DFT-r2SCAN gives the (110) LaCu2SnSb surface [#129] (film 8.8 angstroms in thickness) an average DOS within approximately ±0.2 eV of the Fermi level of 0.353 states/eV per atom.
DFT-r2SCAN gives the (11-20) La2CoCuO6 surface [#148] (film 5.5 angstroms in thickness) an average DOS within approximately ±0.2 eV of the Fermi level of 0.163 states/eV per atom, a spin polarization near the Fermi level of -47.61 % and a max. atomic spin moment m_s of 2.043 μ_B.
DFT-HSE06 gives the (10-10) Ru3CuAl2 surface [#164] (film 14.5 angstroms in thickness) an average DOS within approximately ±0.2 eV of the Fermi level of 0.605 states/eV per atom.
r2SCAN+D3(BJ) predicts that the (110) MgRh2Si surface [#225] (film 8.4 angstroms in thickness) has an average DOS within approximately ±0.2 eV of the Fermi level of 0.433 states/eV per atom.
DFT-r2SCAN gives a (001)-oriented film of ZrAg4 (thickness ≈ 14 Å, indexed as {110} in the underlying cubic cell) an average DOS within approximately ±0.2 eV of the Fermi level of 0.438 states/eV per atom.
DFT-PBEsol predicts that the (11-20) surface of Ba3Sr [P-6m2] (8.6 Å film) (remark: doubtful) has an average DOS within approximately ±0.2 eV of the Fermi level of 1.499 states/eV per atom.
DFT-PBEsol predicts that a (010)-oriented film of TiTaO4 (with a thickness of about 11 Å, orientation given in the ordered crystal's own axes) has an average DOS within approximately ±0.2 eV of the Fermi level of 0.545 states/eV per atom, a spin polarization near the Fermi level of 89.25 % and a max. atomic spin moment m_s of 0.547 μ_B.
r2SCAN+SOC predicts that the (11-20) Y3AuZn2 surface [#164] (film 10.0 angstroms in thickness) has an average DOS within approximately ±0.2 eV of the Fermi level of 0.637 states/eV per atom.
HSEsol gives the (100) surface of TiB [Cmcm] (4.9 Å film) an average DOS within approximately ±0.2 eV of the Fermi level of 0.525 states/eV per atom.
HSEsol gives SrAu6Si [#166] an average DOS within approximately ±0.2 eV of the Fermi level of 0.295 states/eV per atom.
DFT-HSE06 gives the (001) Ti3CuAl2 surface [#10] (film 6.8 angstroms in thickness) an average DOS within approximately ±0.2 eV of the Fermi level of 0.741 states/eV per atom.
DFT-PBEsol predicts that the (100) surface of KMnSb [P4/nmm] (4.5 Å film) (remark: not the ground state) has an average DOS within approximately ±0.2 eV of the Fermi level of 0.640 states/eV per atom, a spin polarization near the Fermi level of -4.24 % and a max. atomic spin moment m_s of 3.443 μ_B.
rVV10 gives a two-dimensional crystal of VSn3SSe7 [#6] (2-layer-thick film) an average DOS within approximately ±0.2 eV of the Fermi level of 0.263 states/eV per atom, a spin polarization near the Fermi level of 40.18 % and a max. atomic spin moment m_s of 0.756 μ_B.
DFT-PBEsol gives the (001) Ta2WO6 surface [#136] (film 16.9 angstroms in thickness) an average DOS within approximately ±0.2 eV of the Fermi level of 0.600 states/eV per atom.
DFT (LDA) predicts that PtPdSi2 [Pmc21] has an average DOS within approximately ±0.2 eV of the Fermi level of 0.249 states/eV per atom.
DFT-r2SCAN gives a (110) film of W2Mo3 (about 9 Å thick, with Co for the outermost Mo) an average DOS within approximately ±0.2 eV of the Fermi level of 0.822 states/eV per atom, a spin polarization near the Fermi level of -8.60 % and a max. atomic spin moment m_s of 1.872 μ_B.
AM05 gives the (110) Sr2AgGa surface [#123] (film 8.1 angstroms in thickness) (remark: doubtful) an average DOS within approximately ±0.2 eV of the Fermi level of 0.864 states/eV per atom.
DFT-PBEsol predicts that the (001) PtNiSi surface [#129] (film 12.0 angstroms in thickness) has an average DOS within approximately ±0.2 eV of the Fermi level of 0.269 states/eV per atom.
WC gives TiIrGe [#187] an average DOS within approximately ±0.2 eV of the Fermi level of 0.680 states/eV per atom and a Fermi velocity averaged over the Fermi surface of 4.149 10⁵ m/s.
BLYP predicts that a (0001)-oriented film of Cu3Si (~8 Å thick, outermost Cu replaced by Ag) (remark: doubtful) has an average DOS within approximately ±0.2 eV of the Fermi level of 0.383 states/eV per atom.
r2SCAN-L gives Ni4Cu5 [I4/mmm] an average DOS within approximately ±0.2 eV of the Fermi level of 0.890 states/eV per atom, a spin polarization near the Fermi level of -47.10 % and a max. atomic spin moment m_s of 0.275 μ_B.
DFT-HSE06 gives the (101) BaMn2Ge2 surface [#139] (film 3.8 angstroms in thickness) an average DOS within approximately ±0.2 eV of the Fermi level of 0.170 states/eV per atom, a spin polarization near the Fermi level of 100 % and a max. atomic spin moment m_s of 4.036 μ_B.
DFT-r2SCAN gives the (100) surface of Y2ScAu [Imm2] (10.7 Å film) an average DOS within approximately ±0.2 eV of the Fermi level of 1.099 states/eV per atom.
HSEsol gives the (001) surface of Ti5C4O [Immm] (22.8 Å film) an average DOS within approximately ±0.2 eV of the Fermi level of 0.195 states/eV per atom.